Crystal, Space group, Case, Functional, Remark, Energy of substitution [eV]
Zr5Ru, P4/mmm, "Hf_Zr defect (site 3 of 3), sublattice concentration 1/20", optB86b-vdW, doubtful: it includes the strain energy of another functional's geometry, 0.06
Ga3Al4N7, Cm, "Si_Ga defect (site 3 of 3), sublattice concentration 1/6", PBEsol, -, 0.12
C15 RbBi2, -, "Pb_Bi defect, sublattice concentration 1/16", BLYP, doubtful: it includes the strain energy of another functional's geometry, 0.21
Sn3AsTe2, P-1, "Se_Te defect, sublattice concentration 1/12", LDA, doubtful: it includes the strain energy of another functional's geometry, -0.33
LaCoBN, P4/nmm, "Al_B defect, sublattice concentration 1/8", SevenNet-l3i5 (machine-learned potential), -, 1.04
VPt3, Pm-3m, "Cr_Pt defect, sublattice concentration 1/24", HSE06, -, 0.34
Ga2Al6N7P, P3m1, "Mg substituting for Al (site 6 of 6), 1 in 18", PET-OMAD-S (machine-learned potential), -, 1.07
ZrNb5C5, P-1, "Hf_Nb defect (site 2 of 3), sublattice concentration 1/15", r2SCAN, -, -0.60
Ti4MnIr, P4/mmm, "Ag_Ir defect, sublattice concentration 1/4", PBEsol, -, 2.20
WC-type niobium(III) nitride, -, "Ru_Nb defect, sublattice concentration 1/18", r2SCAN, -, 3.84
Zr6RuTe2, P31m, "S substituting for Te, 1 in 6", r2SCAN, -, -0.63
Ta2N, P-31m, "Ge substituting for Ta, 1 in 18", PET-MAD-S 1.6 (machine-learned potential), -, 3.03
ZrTi2N4, Cmcm, "Ta_Ti defect, sublattice concentration 1/12", r2SCAN+rVV10, -, -0.05
CdI2-type hafnium(IV) selenide, -, "Pb_Hf defect, sublattice concentration 1/9", r2SCAN+rVV10, doubtful, 4.66
ZrSn3Se8, P2/m, "In_Sn defect (site 1 of 2), sublattice concentration 1/9", r2SCAN+D3(BJ)-ATM, doubtful: it includes the strain energy of another functional's geometry, 0.33
dicalcium stannate, Pbam, "Pt_Sn defect, sublattice concentration 1/4", LDA, doubtful: it includes the strain energy of another functional's geometry, 3.20